Simulation summary

When the reaction O-H* + ZrCp(NMe2)3 → O-Zr(C5H5)(NMe2)2* + HNMe2 (ZrCp(NMe2)3 = (cyclopentadienyl)tris(dimethylamido)zirconium) at a full inhibitor layer of (dimethylamino)trimethylsilane (bound by SiMe3(NMe2) + H* → SiC3H9* + C2H7N; 2.5 per nm²), less one molecule per cell, on OH-terminated amorphous HfO₂ (6.7 OH nm⁻²) (1.19 nm² supercell) is calculated with r2SCAN+rVV10 (remark: an unconfirmed saddle; one patch of a glass that a learned potential made), the transition-state H–N distance (reacting atoms) is 1.89 Å, the transition-state Zr–O distance (reacting atoms) is 2.91 Å, the transition-state O–H distance (reacting atoms) is 1.00 Å and the transition-state Zr–N distance (reacting atoms) is 2.19 Å.
When the reaction O-[C3H9Si]* + TiI4 → O-TiI3* + [C3H9Si]I at a full inhibitor layer of (dimethylamino)trimethylsilane (bound by SiMe3(NMe2) + H* → SiC3H9* + C2H7N; 0.7 per nm²) on methylated a-SiO₂ (SiOCH model) with 2.8 Si-CH₃ and 1.4 OH per nm² (A = 1.45 nm², P = 10 Pa) is calculated with transition-state theory on HSE06-D3(BJ)//r2SCAN+rVV10 (remark: not checked against measurements; one patch of a glass that a learned potential made; the slab may have a lower form; with estimated vibrations), the log k (base 10, k in s⁻¹) for the surface reaction from the adsorbed state at 400 °C is -2.7.
When H2 adsorbed on O-terminated TiN(111) (a complete O layer on the sites of the next N layer, H on a third of the O) carrying the product of O-H* + WF₆ → O-WF₅* + HF (0.93 nm² supercell) is calculated with rev-vdW-DF2//r2SCAN+rVV10 (remark: not checked against measurements), the adsorption energy of the intact molecule, negative when bound is -0.10 eV.
We ran transition-state theory on rev-vdW-DF2//r2SCAN+rVV10 on bis(acetylacetonato)dioxomolybdenum adsorbed on a full inhibitor layer of acetic acid (bound by AcOH → C2H3O2* + ½ H2; 7.4 per nm²) on clean (110) surface of tungsten (A = 1.48 nm², P = 10 Pa) (remark: not checked against measurements; with estimated vibrations) and found that its base-10 logarithm of the equilibrium fractional coverage of the intact adsorbate at 250 °C, without reactions is -8.8.
When RuO4 adsorbed on bare Ru(10-10) (0.92 nm² cell) is calculated with r2SCAN+rVV10 (remark: a bond of the adsorbed molecule is much longer than in the gas; r2SCAN+rVV10's magnetism here may be an artefact), the Δμ per cell on adsorption (positive for positive end outward) is -0.31 e Å, the work function change upon adsorption is 0.59 eV, the zero-point vibrational energy correction to E_ads is -0.03 eV and the entropy change upon adsorption within the harmonic approximation, T = 250 °C, p = 1 bar is -188 J/(mol K).